First-principles data

* amorphous InGaZnO4 generated with a cooling rate of 270 K/ps, O atom (bonded to 3 In and 1 Zn; 3.56 Å from the defect) at interstitial H (charge -1; as a hydroxyl; nearest metals In at 2.7 Å, In at 2.8 Å, Ga at 3.2 Å, In at 3.5 Å and Zn at 3.5 Å): r2SCAN (remark: not checked against measurements; a learned potential made the glass; it may ionize in a larger cell; metals trap two of the electrons, and in HSE06 such forms are almost never as stable as charge +1; without the cell's charged background, about 0.2 eV higher per unit of positive charge; with the core hole its sign may differ) O 1s binding energy shift without final-state effects, relative to the O average in the defect-free film -0.08 eV, initial-state contribution to the O 1s binding energy shift, referenced to the same atom with no defect present -0.25 eV